DFT results

Q: What does DFT-r2SCAN give for nitrogen substituting for oxygen near the interface of amorphous HfO<sub>2</sub> on amorphous InGa<sub>3</sub>Zn<sub>2</sub>O<sub>8</sub> (d = 1.9 Å from interface 1 into a-HfO<sub>2</sub>, first shell 3 Hf / 1 Zn) (remark: one site in one model; one charge is only metastable; includes a wider rearrangement of the stack; the same calculation in HSE06 missed its lab check)?
A: The transition level above valence band of amorphous InGa3Zn2O8 (+1/0) is 2.00 eV.

Task: estimate the DFT-HSE06 result for copper substituting for gallium near the interface of amorphous Al<sub>2</sub>O<sub>3</sub> on amorphous InGa<sub>3</sub>Zn<sub>2</sub>O<sub>8</sub> (layer: amorphous InGa<sub>3</sub>Zn<sub>2</sub>O<sub>8</sub>, distance from interface 1: 0.4 Å, bonded atoms: 4 O) (remark: one site in one model; a metastable level; includes a wider rearrangement of the stack; not converged with the cell's size; its depth differs with its charge).
Answer: transition level above valence band of amorphous InGa3Zn2O8 (+3/0) 1.02 eV, transition level above valence band of amorphous InGa3Zn2O8 (+2/+1) 1.71 eV, transition level below conduction band of amorphous InGa3Zn2O8 (+2/+1) 1.15 eV, transition level above valence band of amorphous Al2O3 (+2/+1) 1.45 eV and transition level below conduction band of amorphous Al2O3 (+2/+1) 3.99 eV